First-principles data

## rhombohedral alite (Ca3SiO5)
DFT-r2SCAN results
square of the largest thickness-shear coupling factor k: 3.7 %
largest thin-film piezoelectric coefficient e_31,f: 0.55 C/m²
maximum piezoelectric energy-harvesting figure of merit (FOM): 3.1 GPa

## tetragonal BeZn2MgO4 [No. 121], evaluated at temperature T = 300 K
DFT-r2SCAN results
cubic force at classical thermal amplitudes (% of harmonic): 19
four-phonon scattering as a percentage of all scattering of heat-carrying phonons: 5
percent of lattice heat conduction due to interband phonon tunneling: 1